Simulation summary

Within r2SCAN+rVV10, BiScS2 (space group C2/c) is found to have a 44 component of the elastic stiffness tensor in Voigt notation of 28.7 GPa, a 55 component of the elastic stiffness tensor in Voigt notation of 9.2 GPa, a 66 component of the elastic stiffness tensor in Voigt notation of 6.1 GPa, a 15 component of the elastic stiffness tensor in Voigt notation of 19.2 GPa, a 25 component of the elastic stiffness tensor in Voigt notation of -2.5 GPa and a 35 component of the elastic stiffness tensor in Voigt notation of -5.0 GPa. Within r²SCAN, BaIn2Sn3 (space group #12) is found to have a DOS(E_F) of 0.41 per eV per atom. Within r2SCAN+rVV10, Ga4SnSb2Se (space group #121) is found to have a volume per atom of 27.5 Å3/atom. Within r²SCAN, Ta3Ga2N (space group #213) is found to have a number of electrons in occupied 2p states per N atom of 4.1 and a N 2p-band center vs. E_F (occupied states) of -6.46 eV. Within r²SCAN, TiRh2Cu (space group #123) is found to have a bulk modulus B of 220 GPa. Within r²SCAN, Sc4CPSe2 (space group #10) is found to have a 46 component of the elastic stiffness tensor in Voigt notation of 12.7 GPa. Ba3MgNp2O9 (space group #5) was studied in r2SCAN+U, where its abs(m_spin) on Np (SOC) equals 1.64 Bohr magnetons. Within r²SCAN, AgZn3Al4 (space group #12) is found to have a bulk modulus B of 91 GPa. Within r²SCAN, ScMgSn2 (space group #139) is found to have an unscreened plasma frequency of 5.26 eV, an rms Fermi velocity ⟨v_F²⟩^(1/2) of 6.55 ×10⁵ m/s, a figure of merit ρ_0λ of 12.5 ×10⁻¹⁶ Ω m², a lowest Drude plasma frequency of 4.76 eV, a largest intraband plasma frequency of 5.49 eV and a best-axis ρλ of 12.1 ×10⁻¹⁶ Ω m². Ta3Se2S4 (space group #156) was studied in r2SCAN+rVV10, where its theoretical band gap including spin-orbit coupling equals 0.00 eV. Within r2SCAN+rVV10, BaMnSe3 (space group #11) is found to have a DOS(E_F) of 0.30 per eV per atom. Within r2SCAN+rVV10, Na2AgSrBr5 (space group #36) is found to have a minimum Ag–Br interatomic distance of 2.66 Å, a minimum Na–Br interatomic distance of 2.90 Å and a minimum Sr–Br interatomic distance of 3.00 Å. RbK2Mg2F7 (space group #139) was studied in r²SCAN, where its electron eff. mass (ab plane) equals 0.57 m0 and its electron effective mass along the c axis equals 0.74 m0. CaPd2PtB (space group P4mm) was studied in r²SCAN, where its 11 component of the elastic stiffness tensor in Voigt notation equals 199 GPa, its 12 component of the elastic stiffness tensor in Voigt notation equals 113 GPa, its 13 component of the elastic stiffness tensor in Voigt notation equals 118 GPa, its 33 component of the elastic stiffness tensor in Voigt notation equals 188 GPa, its 44 component of the elastic stiffness tensor in Voigt notation equals 19.4 GPa and its 66 component of the elastic stiffness tensor in Voigt notation equals 77.7 GPa. Within r²SCAN, Hf3Rh2C2 (space group I4/mmm) is found to have a L* (CIELAB colour) of 74, a color coordinate a* of 1, a yellowness (b*) of 7 and a CIELAB chroma C* of 7. CsUSe2 (space group R-3m) was studied in r2SCAN+rVV10, where its Cs-site V_zz equals -13.5 ×10²¹ V/m², its EFG asymmetry (Cs) equals 0.00, its absolute value of the nuclear quadrupole coupling constant of cesium equals 1.12 MHz, its highest ν_NQR(Cs) equals 0.239 MHz, its Se-site V_zz equals -0.24 ×10²¹ V/m² and its EFG asymmetry (Se) equals 0.00. Y3PdGa5 (space group P-62m) was studied in r²SCAN, where its ε_2 at 0.5 eV excluding the intraband (Drude) term equals 24, its ε_2 at 0.75 eV excluding the intraband (Drude) term equals 25, its ε_2 at 1 eV excluding the intraband (Drude) term equals 24, its ε_2 at 1.25 eV excluding the intraband (Drude) term equals 21, its ε_2 at 1.5 eV excluding the intraband (Drude) term equals 24 and its ε_2 at 2 eV excluding the intraband (Drude) term equals 25. Cs5Tl2Br12 (space group #2) was studied in r2SCAN+rVV10, where its net spin moment with SOC equals 0.99 μB per formula unit. YAu2Si (space group #63) was studied in r²SCAN, where its theoretical E_gap equals 0.00 eV. Within r²SCAN, Y3Mg4Pt4 (space group #71) is found to have a ρλ product along the least favorable axis of 21.4 ×10⁻¹⁶ Ω m². MgZr(SO4)3 (space group R3c) was studied in HSE, where its theoretical smallest direct gap equals 5.96 eV and its theoretical band gap including spin-orbit coupling equals 5.95 eV. RbKUO4 (space group #107) was studied in r²SCAN, where its Rb-site V_zz equals -2.81 ×10²¹ V/m², its EFG asymmetry (Rb) equals 0.00, its absolute value of the nuclear quadrupole coupling constant of rubidium equals 9.07 MHz, its highest ν_NQR(Rb) equals 4.53 MHz, its K-site V_zz equals -0.76 ×10²¹ V/m² and its EFG asymmetry (K) equals 0.00. Rb2BrF (space group #129) was studied in r2SCAN+rVV10, where its electron eff. mass (ab plane) equals 0.42 m0 and its electron effective mass along the c axis equals 0.57 m0. Within r²SCAN, MgPdPt14 (space group #123) is found to have a mean interband ε″ (800–2500 nm) of 63.